TaPb₂BiO₆ (space group C2/m, #12) / DFT (r2SCAN) / Bi-site bond length averaged over the 6 nearest neighbours 2.363 angstrom
Bi₂NbTa (space group C2, #5) / DFT-PBE / Bi-site bond length averaged over the 6 nearest neighbours 2.892 angstrom
Li2TaBiN4 (space group C2/m) / DFT (LDA) / Bi-site bond length averaged over the 6 nearest neighbours 2.255 angstrom
Ge₂Bi₂STe₄ (space group Cm, #8) / DFT (r2SCAN) / Bi-site bond length averaged over the 6 nearest neighbours 3.101 angstrom
Bi₂Te₃ (space group C2/c, #15) / DFT-PBEsol / Bi-site bond length averaged over the 6 nearest neighbours 3.202 angstrom
Al₂ScBiO₆ (space group P2₁/c, #14) / DFT-PBEsol / Bi-site bond length averaged over the 6 nearest neighbours 2.433 angstrom
Mg4Bi2BrCl (space group P2/m) / DFT-PBE (remark: doubtful: the cells may differ in a second way, such as a distortion that only some of them made, so their differences needn't come from the stated change) / Bi-site bond length averaged over the 6 nearest neighbours 2.940 angstrom